Simulation summary

- AsH$_{3}$ adsorbed on aminated monoclinic HfO$_{2}$(001), with 3.8 bridging NH$_{2}$ and 3.8 bridging OH per nm², non-dissociative adsorption, θ = 0.95 nm⁻²: r2SCAN+rVV10 (remark: the surface is metastable, as it has a lower form) length of the shortest adsorbate-to-surface As-Hf bond 3.16 Å, maximum adsorption-induced As–H bond length change -0.005 Å